Calculated properties

HgO3Ti [R-3c], +2% uniaxial strain along [1-100], other dimensions held; PBEsol; average electron effective mass 0.42 mₑ
AlGaIn2O6 [P-6m2], +1.6% uniaxial strain along [0001]; optB88-vdW; average electron effective mass 0.23 mₑ
GeMgN2 [P21/c], +1% biaxial strain in the (010) plane; RPBE; average electron effective mass 0.23 mₑ
Sb2SSeTe [R3m], +0.75% biaxial strain in the (0001) plane; LDA; average electron effective mass 0.23 mₑ
HfZr3O8 [Immm]; PBE (remark: doubtful); average electron effective mass 0.85 mₑ
MoS5Se3W3 [Pm]; GFN1-xTB (tight binding) (remark: doubtful: it relaxed to a cell whose proportions differ from the given one's by over 8%); average electron effective mass 0.97 mₑ
O3Y2 [P-421c], +2.4% biaxial strain in the (110) plane; TPSS; average electron effective mass 0.51 mₑ
cubic spinel CdIn2O4, +2.25% biaxial strain in the (110) plane, other dimensions held; PBE; average electron effective mass 0.14 mₑ